DFT results

gaseous Sr(C14H23)2(thf) (C14H23 has SMILES CC(C)c1cc(C(C)C)c(C(C)C)[cH-]1), from the crystal with space group C2/c, 2 formula units per primitive cell; rev-vdW-DF2; dipole moment: 6.26 D; mean Sr-O bond length: 2.589 Å; mean Sr-C bond length: 2.820 Å
an isolated pair of neutral Cs and Ir atoms, lowest electronic state found, positive if the Ir end is positive; scalar-relativistic r²SCAN; dipole moment (1.5 Å apart): 0.09 D; dipole moment (1.6 Å apart): -0.20 D; dipole moment (1.8 Å apart): -1.20 D; dipole moment (2 Å apart): -2.48 D; dipole moment (2.2 Å apart): -5.75 D; dipole moment (2.4 Å apart): -6.65 D
gaseous Y(iPr-amd)3, iPr-amd: N,N'-diisopropylacetamidinato; PBE0-D3(BJ); dipole moment: 0.78 D; HOMO energy: -5.39 eV; theoretical HOMO-LUMO gap: 5.12 eV; zero-point energy: 1922.3 kJ/mol; standard entropy at 298 K: 986 J/(mol K); harmonic wavenumber of the strongest infrared band: 1571 cm-1
gaseous GeCl3(NH2); PBE0-D3(BJ); dipole moment: 2.30 D; HOMO energy: -8.66 eV; theoretical HOMO-LUMO gap: 7.01 eV; zero-point energy: 79.5 kJ/mol; standard entropy at 298 K: 373 J/(mol K); harmonic wavenumber of the strongest infrared band: 574 cm-1
gaseous WF2Cl3, name: trichlorodifluorotungsten; ωB97M-V without VV10//ωB97X-D3(BJ); dipole moment: 0.19 D
an isolated pair of neutral Mo and Tc atoms, lowest electronic state found, positive if the Tc end is positive; scalar-relativistic r²SCAN; dipole moment (0.7 Å apart): -1.13 D; dipole moment (0.8 Å apart): -0.70 D; dipole moment (0.9 Å apart): -0.73 D; dipole moment (1 Å apart): -0.76 D; dipole moment (1.1 Å apart): -0.76 D; dipole moment (1.2 Å apart): -0.68 D
gaseous TaF5(PH3); PBE0-D3(BJ); dipole moment: 4.28 D; HOMO energy: -9.59 eV; theoretical HOMO-LUMO gap: 7.77 eV; zero-point energy: 99.3 kJ/mol; standard entropy at 298 K: 440 J/(mol K); harmonic wavenumber of the strongest infrared band: 645 cm-1
H + Ar system (two neutral atoms in free space), most stable electronic state found, plus sign indicates excess positive charge on the Ar side; scalar-relativistic r²SCAN; dipole moment (0.05 Å apart): 0.56 D; dipole moment (0.07 Å apart): 0.93 D; dipole moment (0.1 Å apart): 1.28 D; dipole moment (0.125 Å apart): 1.36 D; dipole moment (0.15 Å apart): 1.33 D; dipole moment (0.2 Å apart): 1.23 D
gaseous Si(CH3)2(OCH3)(N(CH3)2); ωB97X-D3(BJ); dipole moment: 1.32 D
gaseous SiPh4; PBE0-D3(BJ); dipole moment: 0.00 D; HOMO energy: -7.14 eV; theoretical HOMO-LUMO gap: 6.28 eV; zero-point energy: 961.6 kJ/mol; standard entropy at 298 K: 614 J/(mol K); harmonic wavenumber of the strongest infrared band: 724 cm-1
Li + C system (two neutral atoms in free space), most stable electronic state found, plus sign indicates excess positive charge on the C side; scalar-relativistic r²SCAN; dipole moment (1.2 Å apart): -4.49 D; dipole moment (1.3 Å apart): -4.61 D; dipole moment (1.4 Å apart): -4.80 D; dipole moment (1.5 Å apart): -5.04 D
gaseous Ir(C2H5)(MeCp)I; ωB97X-D3(BJ); dipole moment: 5.84 D
an isolated pair of neutral Si and Ti atoms, lowest electronic state found, positive if the Ti end is positive; scalar-relativistic r²SCAN; dipole moment (1 Å apart): 2.76 D; dipole moment (1.1 Å apart): 2.83 D; dipole moment (1.2 Å apart): 3.07 D; dipole moment (1.3 Å apart): 3.22 D; dipole moment (1.4 Å apart): 3.36 D; dipole moment (1.5 Å apart): 1.24 D
gaseous ZrS, name: zirconium monosulfide; ωB97M-V without VV10//ωB97X-D3(BJ) (remark: a ground state's spin is unsure; spin-contaminated); dipole moment: 4.78 D
gaseous AsH, name: arsenic monohydride; ωB97M-V without VV10//ωB97X-D3(BJ); dipole moment: 0.09 D
gaseous Al(EtCp)Me2, name: (ethylcyclopentadienyl)dimethylaluminium; ωB97M-V without VV10//ωB97X-D3(BJ); dipole moment: 1.34 D
V + Fe system (two neutral atoms in free space), most stable electronic state found, plus sign indicates excess positive charge on the Fe side; scalar-relativistic r²SCAN; dipole moment (0.5 Å apart): 0.03 D; dipole moment (0.6 Å apart): -0.84 D; dipole moment (0.7 Å apart): -1.65 D; dipole moment (0.8 Å apart): -1.94 D; dipole moment (0.9 Å apart): -1.98 D; dipole moment (1 Å apart): -1.89 D
gaseous Ta(NH2)2, name: diamidotantalum; ωB97M-V without VV10//ωB97X-D3(BJ); dipole moment: 0.96 D
Be + Pd system (two neutral atoms in free space), most stable electronic state found, plus sign indicates excess positive charge on the Pd side; scalar-relativistic r²SCAN; dipole moment (0.4 Å apart): -2.38 D; dipole moment (0.45 Å apart): -2.59 D; dipole moment (0.5 Å apart): -2.78 D; dipole moment (0.6 Å apart): -3.36 D; dipole moment (0.7 Å apart): -4.56 D; dipole moment (0.8 Å apart): -5.40 D
gaseous Zn(SiH3)2; PBE0-D3(BJ); dipole moment: 0.00 D; HOMO energy: -6.88 eV; theoretical HOMO-LUMO gap: 5.43 eV; zero-point energy: 126.1 kJ/mol; standard entropy at 298 K: 337 J/(mol K); harmonic wavenumber of the strongest infrared band: 836 cm-1
gaseous Rh(EtCp)2, name: bis(ethylcyclopentadienyl)rhodium; ωB97M-V without VV10//ωB97X-D3(BJ); dipole moment: 0.53 D
gaseous PtO(CH3)2(cod), cod: 1,5-cyclooctadiene; ωB97X-D3(BJ) (remark: a species has a lower, rearranged form); dipole moment: 6.02 D
gaseous Ti(tBu)Cl3; PBE0-D3(BJ); dipole moment: 2.89 D; HOMO energy: -7.56 eV; theoretical HOMO-LUMO gap: 4.76 eV; zero-point energy: 326.2 kJ/mol; standard entropy at 298 K: 455 J/(mol K); harmonic wavenumber of the strongest infrared band: 496 cm-1
gaseous AlS, name: aluminium monosulfide; ωB97M-V without VV10//ωB97X-D3(BJ); dipole moment: 4.11 D